Simulation summary

At the r2SCAN meta-GGA level, monoclinic Sr5Si4 (space group C2/m) shows a minimum interatomic distance of 2.471 Å.
According to r2SCAN meta-GGA, hexagonal niobium carbide (space group P63/mmc) has a cell length a of 3.150 Å and a unit cell dimension c of 15.68 Å.
According to v2-sregTM, cubic MgVRuCo (space group F-43m) (remark: doubtful: the average over energy may be far from the value at the Fermi level itself, and can even change the other way) has a N(E) within ~0.4 eV of EF of 0.482 states/eV per atom.
According to DFT-LDA, Co(Rh)^0 in cubic RhCo3N (space group Pm-3m) (40-atom supercell) has a N(E) within ~0.4 eV of EF of 1.391 states/eV per atom, a spin polarization ratio near the Fermi energy of -42.88 %, a total spin moment per cell of 43.65 μB and a maximum spin magnetic moment on a single atom of 1.942 μB.
According to r2SCAN+rVV10, hexagonal PbZnSe2 (space group P63mc) has a theoretical largest energy gap near the Fermi level of 0.844 eV and a theoretical ε(lowest unoccupied) − ε(highest occupied) of 0.844 eV.
According to HSE06 hybrid DFT, Bi on the Ir site (site 2 of 2) in FeIr$_{3}$ (space group #123) (1 out of 24) (remark: doubtful) has a total spin moment per cell of 1.769 μB.
At the AM05 level, Cu incorporated on the B sublattice (6-fold site) in MgB4 (space group Pnma, #62) (substituted fraction x = 1/32) (remark: doubtful: it includes the strain energy of another functional's geometry) shows a substitution energy of 2.86 eV.
According to rVV10, P(S) in trigonal TiPtSTe3 (space group P3m1) (1 of 4 replaced) has a N(E) within ~0.4 eV of EF of 0.548 states/eV per atom, a total spin moment per cell of 0.000 μB and a maximum spin magnetic moment on a single atom of 0.000 μB.
According to HSE06 hybrid DFT, a (100) film of Sr2IrO3 (about 7 Å thick (on the ordered crystal's own axes), with Cu for the outermost Ir) has a theoretical VBM–CBM gap of 0.00 eV.
At the HSE06 hybrid DFT level, Ga2Al5BAs8 (space group Fmm2) shows a theoretical largest energy gap near the Fermi level of 1.832 eV and a theoretical ε(lowest unoccupied) − ε(highest occupied) of 1.832 eV.
According to r2SCAN+SOC, rhombohedral Zr2InN (space group R-3m) has a N(E) within ~0.2 eV of EF of 0.432 states/eV per atom and a Fermi velocity averaged over the Fermi surface of 3.958 10⁵ m/s.
According to MACE-MPA-0 (machine-learned potential), a (110) slab of tetragonal HfTiTaPd (space group P4mm) (11.4-Å-thick slab) has a surface energy per unit area of 1.72 J m-2.
At the r2SCAN meta-GGA level, a (001) slab of tetragonal Co8Ga (space group I4/mmm) (3.5-Å-thick slab) shows a surface energy per unit area of 2.22 J m-2.
According to SevenNet-0 (machine-learned potential), a (10-10) slab of trigonal Co2AuCuSn4 (space group P-3m1) (3.5-Å-thick slab) has a surface energy per unit area of 0.89 J m-2.
According to DFT (PBEsol), a (001) slab of monoclinic Sc2CrC2 (space group C2/m) (11.0-Å-thick slab) has a surface energy per unit area of 2.23 J m-2.
According to PET-OMAD-S (machine-learned potential), tetragonal BaScZn2 (space group P4/mmm) (remark: without LO-TO splitting) has an ω_max(Γ) of 186 cm^-1.
According to BLYP, hexagonal Au2SnBi (space group P-6m2) (remark: doubtful: it includes the strain energy of another functional's geometry) has a heat of formation of -0.04 eV/atom.
At the HISS+SOC level, an ultrathin sheet of monoclinic TeAsI (space group P21/m) (3 monolayers) shows a theoretical VBM–CBM gap of 1.44 eV.
According to r2SCAN meta-GGA, monoclinic Hf2Zr2S5O (space group Cm) has a N(E) within ~0.4 eV of EF of 0.368 states/eV per atom.
At the r2SCAN meta-GGA level, Au(Si) in cubic SiC2N4 (space group Pn-3m) (1 of 8 replaced) shows a cell length a of 6.736 Å, a mean dopant-site bond length (CN = 4) of 2.052 Å and an atomic volume change ΔΩ/Ω0 of 4.333 %.
In experiments on Mg0.5Zn0.5O (alloy), the band gap is 4.5 eV (film). At the DFT-LDA level, Al(Zn) (site 1 of 3) in trigonal MgZnO2 (space group P3m1) (16.7% Al substitution) (remark: doubtful) shows a theoretical largest energy gap near the Fermi level of 0.397 eV.
At the TM level, a (110)-cut slab of Ca3Mg2Al (approximately 11 Å thick) shows a theoretical VBM–CBM gap of 0.00 eV.
At the r2SCAN meta-GGA level, triclinic InAl5P2As4 (space group P1) (remark: doubtful) shows an electron effective mass m* of 0.33 m0.
At the r2SCAN+D4 level, tetragonal Cu2STe (space group I-42d) (remark: doubtful: it includes the strain energy of another functional's geometry) shows a heat of formation of -0.18 eV/atom.